First-principles data

SiOC(CH3)(CHC(CH3)(O)) surface species on Ru(10-11) | rev-vdW-DF2 | shortest bond from adsorbate C to surface Ru: 2.11 Å | shortest bond from adsorbate O to surface Ru: 2.18 Å | shortest bond from adsorbate Si to surface Ru: 2.39 Å | longest C-C bond length within the adsorbate: 1.51 Å | longest C-O bond length within the adsorbate: 1.43 Å | O-Si bond length within the adsorbate: 1.69 Å